Simulation summary

Zr4C3As [No. 194] | DFT-PBEsol | magnetic moment: 0.0 μB per atom
Mg3Ag5 [No. 115] | DFT (LDA) | magnetic moment: 0.0 μB per atom
Ti6Ir2C5 [R-3m] | DFT (r2SCAN) | magnetic moment: 0.0 μB per atom
Ta3Ru [No. 225] | DFT (r2SCAN) | magnetic moment: 0.0 μB per atom